{"compound": "a free-standing (011) film of 6 cation layers cut from polar orthorhombic (Pca21) HfO2", "system": "polar axis c, 1×2 cell, with 1 × (O²⁻ added on the positive face and O²⁻ taken off on the negative face) per 74 Å² cell", "method": "r2SCAN+rVV10", "remark": "not checked against measurements; the k-mesh can miss a band edge", "Eea relative to the bulk conduction-band edge (positively polarised face) [eV]": 1.29, "bulk-referenced electron affinity (negative polarization face) [eV]": 1.95}
{"compound": "a free-standing (100) film of 16 cation layers cut from tetragonal (P42/nmc) Hf0.5Zr0.5O2", "system": "indexed on a 3.6 × 3.6 × 5.2 Å cell, Hf and Zr in alternate planes, bare", "method": "r2SCAN+rVV10", "remark": "not checked against measurements; the k-mesh can miss a band edge", "E_vac − E_CBM(bulk) averaged over both faces [eV]": 1.39}
{"compound": "m-ZrO2 (110) slab in vacuum (P21/c, 8 cation layers)", "system": "in-plane lattice relaxed, with areas as cut, bare", "method": "r2SCAN+rVV10", "remark": "not checked against measurements; the k-mesh can miss a band edge", "E_vac − E_CBM(bulk) averaged over both faces [eV]": 2.02}
{"compound": "I41/amd TiO2 (anatase) as a freestanding (100) slab 8 cation layers thick", "system": "2×1 cell, with 2 H2O taken up on each face per 72 Å² cell", "method": "one-shot HSE06 on r2SCAN+rVV10 orbitals and geometries", "remark": "not checked against measurements; sensitive to the arrangement of H; one-shot gaps come out too wide in this compound; the k-mesh can miss a band edge", "electron affinity E_vac − EC (avg. of both sides) [eV]": 3.47, "computed band gap (counting any surface states) [eV]": 4.33}